Crystal	Symmetry	Case	Method	Remark	Result
In3GaTe2Se2	Pm	-	PET-OMat-S+D3(BJ) (machine-learned potential)	-	incompressibility 25 GPa
W3Mo2GeSi9	#42	neutral vacancy on the tungsten sublattice (next to 10 Si), supercell size: 45 atoms, reference: pure elements	PBEsol	-	formation enthalpy 3.35 eV
KGdTe2	#166	neutral interstitial hydrogen atom, 28 atoms/cell	r²SCAN	-	largest local magnetic moment (spin contribution) 6.867 Bohr magnetons
Zr2TiSiO8	#35	substitutional antimony on the titanium site, sublattice concentration 1/4	HSE06	-	theoretical largest energy gap near the Fermi level 1.939 eV; theoretical E_LUMO − E_HOMO 1.939 eV; net spin magnetic moment per cell 1 Bohr magnetons; largest local magnetic moment (spin contribution) 0.679 Bohr magnetons
TaRu5Si4	-	(101) slab, thickness ≈ 9 Å, indices referred to the ordered cell	r²SCAN	-	electronic density of states near the Fermi level (within about 0.2 eV) 0.437 states/eV per atom
Co7Ni2 (11-20) surface	#162	8.5 Å slab	PBEsol	-	net spin moment 1.47 μB per atom
Hg2Mg5CdTe8	Pm	-	PBEsol	-	V/N 33.8 A^3/atom
Cs2BaI4	#12	-	PBEsol+D3(BJ)	-	theoretical largest energy gap near the Fermi level 3.624 eV; theoretical E_LUMO − E_HOMO 3.624 eV
Ir4Cu3O12	#204	-	HSE06	-	electronic density of states near the Fermi level (within about 0.4 eV) 0.387 states/eV per atom
Hf2VC3	I4/mmm	(110) surface, 6.7 Å film	SevenNet-0 (machine-learned potential)	-	surface formation energy 1.45 J m⁻²
BiSbSSe2	P2/m	-	PET-OMat-S+D3(BJ) (machine-learned potential)	-	incompressibility 36 GPa
Co3Ni	#59	-	LDA	doubtful: it includes the strain energy of another functional's geometry	formation energy from the elements 0.01 eV per atom
KRhSe2 (10-10) surface	#164	9.9 Å slab	optB88-vdW	-	EA 3.64 eV
NbSnPtS6	P3m1	Ta substituting for Pt, 1 in 4	r²SCAN+rVV10	-	electronic density of states near the Fermi level (within about 0.4 eV) 0.335 states/eV per atom
Mo3Co	#223	substitutional ruthenium on the cobalt site, sublattice concentration 1/8	PBEsol	-	length of lattice vector a 4.844 Å; mean distance between the dopant and its 12 nearest neighbours 2.741 Å; change in average atomic volume 0.837 %
Ti3PdPt2In3	#174	-	r²SCAN	-	formation energy from the elements -0.62 eV per atom